A neutral In-on-As antisite (site 2 of 3) in In7As3Sb4 (Cm) (42-atom cell, from the pure elements) was studied in r2SCAN+D4 (remark: doubtful: it includes the strain energy of another functional's geometry), where its formation energy equals 1.82 eV.
Within HSE06, the point defect H_i^{×} in orthorhombic La3SbO7 (Cmcm, orthorhombic) (44-atom cell, from the pure elements) is found to have a formation energy of 1.67 eV.
The point defect Ti_V^{×} in tetragonal Ti2VB2 (P4/mbm, tetragonal) (30-atom cell, from the pure elements) was studied in OFR2 (remark: doubtful: it includes the strain energy of another functional's geometry), where its formation energy equals 0.27 eV.
Within HSE06, the point defect Co_Fe^{×} (next to 6 Fe) in trigonal Nb3Fe7CoAl (P3m1, trigonal) (36-atom cell, from the pure elements) (remark: not the ground state; doubtful: it includes the strain energy of another functional's geometry) is found to have a formation energy of -0.44 eV.
A neutral P vacancy in InAl3N3P (Pm) (32-atom cell, from the pure elements) was studied in LDA (remark: doubtful: it includes the strain energy of another functional's geometry), where its formation energy equals 2.74 eV.
A neutral N interstitial in Mg15Si (P-6m2) (48-atom cell, Si-rich) was studied in r2SCAN, where its formation energy equals -1.51 eV.
Within r2SCAN, the point defect V_Rh^{×} in trigonal CaRh2O6 (P-31m, trigonal) (27-atom cell, from the pure elements) (remark: doubtful) is found to have a formation energy of 6.30 eV.
The point defect Co_Ni^{×} in tetragonal FeCoNi4S8 (I-4m2, tetragonal) (28-atom cell, from the pure elements) was studied in PBEsol, where its formation energy equals -0.28 eV.
A neutral Ge vacancy (site 1 of 4) in Ba3Ge4 (Cmmm) (28-atom cell, Ba-rich) was studied in PBEsol, where its formation energy equals 0.16 eV.
Within HSE06, the point defect V_Sr^{×} in cubic Sr3Nb4O12 (Im-3, cubic) (38-atom cell, from the pure elements) (remark: doubtful: it includes the strain energy of another functional's geometry) is found to have a formation energy of 3.20 eV.
The point defect Hg_Zn^{×} (site 4 of 4) in monoclinic Hg2Zn4STe5 (Cm, monoclinic) (36-atom cell, from the pure elements) was studied in r2SCAN+D3(BJ) (remark: doubtful: it includes the strain energy of another functional's geometry), where its formation energy equals 0.82 eV.
A neutral Hf vacancy (site 1 of 4) in Hf7ZrN8 (P-1) (32-atom cell, from the pure elements) was studied in r2SCAN, where its formation energy equals 1.41 eV.
Within PBEsol, the point defect V_Si^{×} (site 3 of 4) in monoclinic Ti3PtSi4 (Pm, monoclinic) (32-atom cell, from the pure elements) is found to have a formation energy of 1.05 eV.
The point defect Ti_Mo^{×} (next to 6 Mo and 2 Ti) in tetragonal TiMo8 (I4/mmm, tetragonal) (27-atom cell, Ti-rich) was studied in r2SCAN, where its formation energy equals -0.35 eV.
Within r2SCAN, a neutral Pt-on-Ga antisite in FePt2Ga (I4/mmm) (32-atom cell, from the pure elements) (remark: doubtful: it includes the strain energy of another functional's geometry) is found to have a formation energy of 0.55 eV.
The point defect Si_i^{×} in monoclinic ZrPtSi2 (P2_1/m, monoclinic) (32-atom cell, from the pure elements) was studied in r2SCAN, where its formation energy equals 3.86 eV.
The point defect Ta_Nb^{×} (site 2 of 4) in orthorhombic HfTaNb6 (Amm2, orthorhombic) (32-atom cell, from the pure elements) was studied in r2SCAN+SOC (remark: doubtful: it includes the strain energy of another functional's geometry), where its formation energy equals 0.03 eV.
Within PET-MAD-S 1.6 (machine-learned potential), the point defect C_i^{×} in orthorhombic GeSi7C7Sn (Pmm2, orthorhombic) (32-atom cell, from the pure elements) is found to have a formation energy of 2.56 eV.
The point defect Ru_Si^{×} (next to 3 Ru and 6 Ta) in monoclinic TaRuSi (P2_1/m, monoclinic) (36-atom cell, from the pure elements) was studied in r2SCAN, where its formation energy equals 2.60 eV.
Within PET-MAD-S 1.6 (machine-learned potential), the point defect Au_i^{×} in orthorhombic Pd11Au4In9 (Cmmm, orthorhombic) (48-atom cell, from the pure elements) is found to have a formation energy of 1.88 eV.
The point defect Cu_Rh^{×} in cubic RhPdCuAl (F-43m, cubic) (32-atom cell, from the pure elements) was studied in TPSS (remark: doubtful: it includes the strain energy of another functional's geometry), where its formation energy equals 0.79 eV.
Within PET-OMat-S (machine-learned potential), the point defect V_Al^{×} (site 3 of 3) in rhombohedral CoAg3Al3 (R3m, rhombohedral) (28-atom cell, from the pure elements) is found to have a formation energy of 0.74 eV.
Within r2SCAN, a neutral Zn vacancy (next to 4 Ir and 6 Zn) in CaIr4Zn8 (I4/mmm) (26-atom cell, from the pure elements) is found to have a formation energy of 1.94 eV.
Within MS-B86bl, the point defect Te_Ga^{×} (site 1 of 2) in tetragonal In5Ga3Te8 (I4/mmm, tetragonal) (32-atom cell, from the pure elements) (remark: doubtful: it includes the strain energy of another functional's geometry) is found to have a formation energy of 0.38 eV.
Within BEEF-vdW, the point defect N_i^{×} in cubic VPdNi4 (F-43m, cubic) (24-atom cell, from the pure elements) (remark: doubtful: it includes the strain energy of another functional's geometry) is found to have a formation energy of 1.67 eV.
The point defect As_P^{×} in tetragonal In4PAs2Sb (P-42m, tetragonal) (32-atom cell, from the pure elements) was studied in LDA (remark: doubtful: it includes the strain energy of another functional's geometry), where its formation energy equals -0.13 eV.
The point defect Sc_Hf^{×} in tetragonal Sc3HfCu2 (P4/mmm, tetragonal) (24-atom cell, from the pure elements) was studied in PET-MAD-S 1.6 (machine-learned potential), where its formation energy equals 0.04 eV.
Within optB88-vdW, the point defect Al_Pd^{×} in rhombohedral BaSrPdAl (R3m, rhombohedral) (28-atom cell, from the pure elements) (remark: doubtful: it includes the strain energy of another functional's geometry) is found to have a formation energy of 1.07 eV.
Within PET-OMat-S (machine-learned potential), the point defect Mg_Rh^{×} in tetragonal MgRhCo2C (P4/mmm, tetragonal) (30-atom cell, from the pure elements) is found to have a formation energy of 0.84 eV.
Within r2SCAN+SOC, the point defect Al_Ga^{×} (site 1 of 3) in monoclinic Ga3Al3N5P (Cm, monoclinic) (36-atom cell, from the pure elements) (remark: doubtful: it includes the strain energy of another functional's geometry) is found to have a formation energy of -1.46 eV.
The point defect V_Sb^{×} (site 3 of 3) in rhombohedral Al4PSb3 (R3m, rhombohedral) (32-atom cell, from the pure elements) was studied in LDA (remark: doubtful: it includes the strain energy of another functional's geometry), where its formation energy equals 3.58 eV.
Within MACE-MPA-0 (machine-learned potential), a neutral Rh vacancy in Rb2LiRhH6 (P-3m1) (60-atom cell, from the pure elements) is found to have a formation energy of 5.57 eV.